DFT results

PET-MAD-S 1.6 (machine-learned potential) gives tetragonal Sc₃TiPd₄ (I4/mmm, no. 139) (+2% (001) biaxial strain) an energy relative to the unstrained structure of 5.171 meV/atom and an average in-plane stress (tensile positive) of 2.414 GPa.
v2-sregTM predicts that monoclinic AgBSe₂ (C2/c, no. 15) has a calculated minimum direct energy gap of 1.564 eV.
HSE predicts that monoclinic Rb₂K₂AuBr₂Cl (P2/m, no. 10) (+2.4% (001) biaxial strain) has a lattice parameter along the a axis of 8.534 angstrom, a lattice parameter b of 4.897 angstrom, a unit-cell parameter c of 8.209 angstrom, a crystallographic density D_x of 3.315 g/cm^3, a mean nearest-neighbour distance of 3.395 angstrom and a d_min(K–first shell) of 3.378 angstrom.
r²SCAN predicts that tetragonal Ca₄Hf₃O₁₀ (I4/mmm, no. 139) has a conduction-band effective mass of 0.54 m_0.
PET-MAD-S 1.6+D3(BJ) (machine-learned potential) predicts that C3H5N3O4 (Cc) has a lowest ω_opt(Γ) (< 0 if imaginary) of 58.79 1/cm.
AM05 gives Sc2TiGe (Cmcm) (on the lattice of TiNb2Ge) a N(E) within ~0.2 eV of E_F of 1.326 states/eV per atom, a spin polarization near E_F of -6.13 % and a largest on-site spin moment of 0.944 μB.
PET-OMat-S (machine-learned potential) gives orthorhombic YNiIn (Pnma, no. 62) a mean atomic volume of 20.3 Å³ per atom.
GGA-PBEsol gives monoclinic In₂ZnSiO₄ (C2/m, no. 12) a reflectivity at 589 nm of 39.03 %, a refractive index at 589 nm of 2.939, an absorption index k at 589 nm of 1.941, a refractive index at 193 nm of 1.578 and an absorption index k at 193 nm of 1.014.
PBEsol+D3(BJ) predicts that triclinic La₂AgAuO₄ (P1̄, no. 2) (+2% [010] uniaxial strain, lateral dimensions fixed) has a conduction-band effective mass of 0.66 m_0.
LAK gives trigonal Ba₂CoZnO₂S₂ (P3m1, no. 156) (+3.6% (0001) biaxial strain) a magnetization M of 0.38 μB per atom.
GGA-PBEsol gives BaRuPtO6 (P312) a N(E) within ~0.4 eV of E_F of 0.442 states/eV per atom, a spin polarization near E_F of 38.52 % and a largest on-site spin moment of 1.236 μB.
DFT-LDA gives trigonal Mg₂Cd₂SSe₃ (P3m1, no. 156) a mean atomic volume of 25.3 Å³ per atom.
r²SCAN+SOC predicts that monoclinic Ag₃Ga₂ (C2/m, no. 12) (remark: doubtful: it includes the strain energy of another functional's geometry) has a formation energy from the elements of 0.11 eV per atom.
HSE gives orthorhombic TiRuNi₃Al₃ (Amm2, no. 38) a N(E) within ~0.2 eV of E_F of 0.359 states/eV per atom.
HSEsol gives monoclinic TaNb₃As₄Se₄ (C2, no. 5) (under 10 GPa pressure) a calculated band gap of 0.00 eV.
GGA-PBEsol gives monoclinic HfSiGe₂O₈ (C2/m, no. 12) a lowest ω_opt(Γ) (< 0 if imaginary) of 32.10 1/cm, a relative permittivity ε_r (electronic contribution, averaged over directions) of 4.394 and a long-wavelength index of refraction (isotropic average) of 2.096.
GGA-PBEsol gives monoclinic HfZrTiRuN₄ (P2/m, no. 10) ((001) biaxial strain, ε_∥ = +4.5%, ε_⊥ = 0) a N(E) within ~0.2 eV of E_F of 0.809 states/eV per atom, an energy relative to the unstrained structure of 75.20 meV/atom and an average in-plane stress (tensile positive) of 23.28 GPa.
r²SCAN gives tetragonal Pd₂AuIn (P4/mmm, no. 123) a formation energy from the elements of -0.47 eV per atom.
SevenNet-0 (machine-learned potential) predicts that monoclinic HfAl₂F₈ (C2/m, no. 12) (+2% (010) biaxial strain) has an energy relative to the unstrained structure of 4.420 meV/atom and an average in-plane stress (tensile positive) of 2.465 GPa.
r²SCAN+rVV10 gives cubic Mn₄FeRu₃Ni₄Ga₄ (P4̄3m, no. 215) a magnetization M of 1.03 μB per atom.
optPBE-vdW predicts that orthorhombic ZnNi₅ (Cmmm, no. 65) (using the MgNi₅ cell parameters) has a N(E) within ~0.2 eV of E_F of 1.278 states/eV per atom, a spin polarization near E_F of -59.35 % and a largest on-site spin moment of 0.419 μB.
MACE-MPA-0 (machine-learned potential) predicts that cubic MgCo₂ (Fd3̄m, no. 227) (remark: without LO-TO splitting) has a maximum zone-center phonon frequency (no LO-TO splitting) of 277 1/cm.
MACE-MPA-0 (machine-learned potential) gives trigonal HgZn₂S₂Se (P3m1, no. 156) a mean atomic volume of 23.4 Å³ per atom.
MACE-MPA-0 (machine-learned potential) gives orthorhombic MgIrRuFeC (Pmmm, no. 47) (remark: not the ground state) a lowest ω_opt(Γ) (< 0 if imaginary) of 86.60 1/cm.
Experimentally, unstrained Ti2Ag (MoSi2 type (C11b), I4/mmm) has a = 2.96, c = 11.85 Å (converted to the accepted unit cell). r²SCAN gives tetragonal Ti₂Ag (I4/mmm, no. 139) (-0.75% uniaxial strain parallel to [001]) a lattice parameter along the a axis of 2.951 angstrom, a unit-cell parameter c of 11.76 angstrom, a crystallographic density D_x of 6.605 g/cm^3, a mean nearest-neighbour distance of 2.826 angstrom, a d_min(Ti–first shell) of 2.790 angstrom and a longest center-to-vertex distance in the Ti coordination polyhedron of 2.951 angstrom.
HSE06+D3(BJ) predicts that monoclinic C₆H₆N₂OTe₂ (P2₁, no. 4) (remark: doubtful: it includes the strain energy of another functional's geometry) has a formation energy from the elements of 0.08 eV per atom.
SevenNet-0 (machine-learned potential) predicts that orthorhombic Rh₃Co₁₃ (Cmm2, no. 35) has a formation energy from the elements of 0.00 eV per atom.
vdW-DF gives hexagonal Ti₆CoS₂ (P6̄2m, no. 189) a N(E) within ~0.2 eV of E_F of 0.690 states/eV per atom.
In the lab, CuAlS2 (chalcopyrite, I-42d) shows a band gap of 3.35 eV. HSE predicts that orthorhombic CuAlS₂ (Fdd2, no. 43) has a calculated band gap of 3.20 eV.
r²SCAN+D3(BJ)-ATM predicts that cubic Rb₃AsS₄ (I4̄3m, no. 217) (remark: without LO-TO splitting) has a maximum zone-center phonon frequency (no LO-TO splitting) of 381 1/cm.
r²SCAN predicts that orthorhombic CsMg₂Sn₂As₃ (Pmmm, no. 47) has a formation energy from the elements of -0.36 eV per atom.
GGA-PBEsol predicts that triclinic Ag₂CdCu₃Ga₂S₈ (P1, no. 1) (under 8 GPa pressure) has a mean atomic volume of 18.2 Å³ per atom.